We ran DFT-r2SCAN on trigonal Cd3SSeTe in P3m1, No. 156 (remark: without LO-TO splitting) and found that its highest phonon wavenumber at q = 0 (without LO–TO splitting) is 267 cm^-1.

When orthorhombic Ga5NP4 in Imm2, No. 44 is calculated with DFT-r2SCAN (remark: without LO-TO splitting), the highest phonon wavenumber at q = 0 (without LO–TO splitting) is 583 cm^-1.